Simulation summary

formula  symmetry  functional  result
Ni13Co3  Amm2  r2SCAN  mean Bader charge (Co) 0.18 e; mean Bader charge (Ni) -0.04 e
Sn4SrTe5  Immm  r2SCAN+rVV10  mean Bader charge (Sr) 1.45 e; mean Bader charge (Sn) 0.71 e; mean Bader charge (Te) -0.86 e
TiZr2Te6  C2/m  r2SCAN+rVV10  mean Bader charge (Zr) 1.74 e; mean Bader charge (Ti) 1.51 e; mean Bader charge (Te) -0.83 e
ZnNi4Mn  C2/m  r2SCAN  mean Bader charge (Mn) 0.65 e; mean Bader charge (Ni) -0.21 e; mean Bader charge (Zn) 0.18 e
Ga3Ti2Zr4C3  C2/c  r2SCAN  mean Bader charge (Zr) 1.66 e; mean Bader charge (Ti) 1.51 e; mean Bader charge (Ga) -1.07 e; mean Bader charge (C) -2.15 e
NaTlSrI4  Imma  r2SCAN+rVV10  mean Bader charge (Na) 0.87 e; mean Bader charge (Tl) 0.62 e; mean Bader charge (Sr) 1.55 e; mean Bader charge (I) -0.76 e
TbFe2Zn20  Fd-3m  r2SCAN  mean Bader charge (Tb) 1.38 e; mean Bader charge (Fe) -0.17 e; mean Bader charge (Zn) -0.05 e
Er3CeS6  P21/m  r2SCAN  mean Bader charge (Ce) 1.90 e; mean Bader charge (Er) 1.98 e; mean Bader charge (S) -1.31 e
AlY2B2  Cmmm  r2SCAN  mean Bader charge (Y) 1.52 e; mean Bader charge (Al) -0.77 e; mean Bader charge (B) -1.14 e
SnInPt2Sr  P21/m  r2SCAN  mean Bader charge (Sr) 1.45 e; mean Bader charge (Pt) -1.25 e; mean Bader charge (In) 0.56 e; mean Bader charge (Sn) 0.49 e
RhMg2Ca  Pnma  r2SCAN  mean Bader charge (Ca) 1.29 e; mean Bader charge (Mg) 1.24 e; mean Bader charge (Rh) -3.77 e
In2MgCa  P4/mmm  r2SCAN  mean Bader charge (Ca) 1.27 e; mean Bader charge (Mg) 1.21 e; mean Bader charge (In) -1.24 e
In3Ni2Ba2  C2/m  r2SCAN  mean Bader charge (Ba) 1.10 e; mean Bader charge (Ni) -0.61 e; mean Bader charge (In) -0.32 e
VW  Pm-3m  r2SCAN  mean Bader charge (V) 0.73 e; mean Bader charge (W) -0.73 e
Sn2Ga3NiLa3  P-62m  r2SCAN  mean Bader charge (La) 1.36 e; mean Bader charge (Ni) -0.69 e; mean Bader charge (Ga) -0.35 e; mean Bader charge (Sn) -1.16 e
C8H12N2O3  P-1  r2SCAN+rVV10  mean Bader charge (C) 0.34 e; mean Bader charge (H) 0.21 e; mean Bader charge (O) -1.06 e; mean Bader charge (N) -1.02 e
Cs2TlInCl6  Fm-3m  r2SCAN+rVV10  mean Bader charge (Cs) 0.90 e; mean Bader charge (Tl) 0.76 e; mean Bader charge (In) 1.73 e; mean Bader charge (Cl) -0.71 e
Ir9LaSr2  R-3m  r2SCAN  mean Bader charge (Sr) 1.34 e; mean Bader charge (La) 1.68 e; mean Bader charge (Ir) -0.48 e
Bi14O34S5  C2  r2SCAN  mean Bader charge (Bi) 1.98 e; mean Bader charge (S) 3.49 e; mean Bader charge (O) -1.33 e
breyite (CaSiO3)  P-1  r2SCAN  mean Bader charge (Ca) 1.65 e; mean Bader charge (Si) 3.31 e; mean Bader charge (O) -1.65 e
Ti4SiBi2  I4/mcm  r2SCAN  mean Bader charge (Ti) 1.04 e; mean Bader charge (Si) -1.76 e; mean Bader charge (Bi) -1.20 e
NpPtKS3  Cmcm  r2SCAN  mean Bader charge (K) 0.84 e; mean Bader charge (Pt) -0.12 e; mean Bader charge (Np) 1.93 e; mean Bader charge (S) -0.88 e
Cu5Si2Te7  C2  r2SCAN+rVV10  mean Bader charge (Cu) 0.20 e; mean Bader charge (Si) 0.73 e; mean Bader charge (Te) -0.35 e
PuAcCs2S4  P2/m  r2SCAN+rVV10  mean Bader charge (Cs) 0.79 e; mean Bader charge (Ac) 2.05 e; mean Bader charge (Pu) 1.85 e; mean Bader charge (S) -1.37 e